Computed values

We ran DFT-PBEsol on Ru6Rh6CuNi3 (Fmm2) and found that its V/N is 12.8 Å³/atom. We ran PET-OMat-S+D3(BJ) (machine-learned potential) on Zn<sub>5</sub>In<sub>2</sub>S<sub>8</sub> (I-4m2, tetragonal) and found that its c<sub>44</sub> is 38.23 GPa, its isotropic Poisson ratio (VRH) is 0.297, its longitudinal acoustic velocity (polycrystalline average) is 4.701 km s⁻¹, its transverse sound velocity v<sub>t</sub> of the polycrystalline aggregate is 2.528 km s⁻¹ and its θ<sub>D</sub> from the mean sound velocity is 303.0 K.